Calculated properties

Crystal & Space group & System & Theory & Remark & Result \\
\hline
Ta$_2$WN$_3$ & P-6m2, No. 187 & (11-20)-oriented surface, slab thickness = 8.7 Å & r2SCAN+SOC & - & mean density of states in a window of roughly ±0.2 eV centred on E$_F$ 0.364 states/eV per atom \\
Ti5Mn4Cu & P4/mmm & (101) surface, 11.6 Å film & r²SCAN & doubtful & mean density of states in a window of roughly ±0.2 eV centred on E$_F$ 0.748 states/eV per atom; degree of spin polarisation around E$_F$ -48.05 %; largest local magnetic moment (spin contribution) 4.052 μ_B \\
InBi & P4/nmm & (101) surface, 13.8 Å film & HSE12+SOC & doubtful & mean density of states in a window of roughly ±0.2 eV centred on E$_F$ 0.236 states/eV per atom \\
Hf$_2$Zr$_3$N$_5$ & I4/mmm, No. 139 & (001)-oriented surface, slab thickness = 11.3 Å & HSE & - & mean density of states in a window of roughly ±0.2 eV centred on E$_F$ 0.279 states/eV per atom \\
CrWCN & P3m1, No. 156 & (11-20)-oriented surface, slab thickness = 4.2 Å & HSE & - & mean density of states in a window of roughly ±0.2 eV centred on E$_F$ 0.247 states/eV per atom; degree of spin polarisation around E$_F$ 22.28 %; largest local magnetic moment (spin contribution) 1.911 μ_B \\
Pd2Ag7 & P-31m & (10-10) surface, 4.3 Å film & HSE & doubtful & mean density of states in a window of roughly ±0.2 eV centred on E$_F$ 0.194 states/eV per atom \\
BaZn$_2$ & Imma, No. 74 & - & AM05 & - & mean density of states in a window of roughly ±0.2 eV centred on E$_F$ 0.607 states/eV per atom \\
AuInBi & P6$_3$mc, No. 186 & (10-10)-oriented surface, slab thickness = 7.8 Å & r2SCAN+SOC & - & mean density of states in a window of roughly ±0.2 eV centred on E$_F$ 0.434 states/eV per atom \\